compound	symmetry	method	formation energy [eV/atom]
AuAgF6	R-3	LDA	-1.23